Calculated properties

hexagonal zirconium carbide (ZrC) in P6_3/mmc by PBEsol -> incompressibility 234 GPa [experiment: ZrC (Fm-3m): bulk modulus = 209 GPa (ultrasonic)]
monoclinic Li4As3PSe8 in Cm by PET-OMat-S (machine-learned potential) -> incompressibility 19 GPa
cubic ordered Sc0.75Al0.25N in Pm-3m by PET-MAD-S 1.6 (machine-learned potential) -> incompressibility 214 GPa
monoclinic Cd6Mg2Se4Te3S in Cm by MACE-MPA-0+D3(BJ) (machine-learned potential) -> incompressibility 43 GPa
Be3ZnS2Te2 in R3m by r2SCAN -> incompressibility 70 GPa
monoclinic Al2Ga4As3NP2 in C2 by PET-OMAD-S (machine-learned potential) -> incompressibility 82 GPa
hexagonal Zr5AuSn3 intermetallic in P6_3/mcm by PET-OMat-S (machine-learned potential) -> incompressibility 107 GPa
rhombohedral SnGeSTe in R3m by PBE -> incompressibility 32 GPa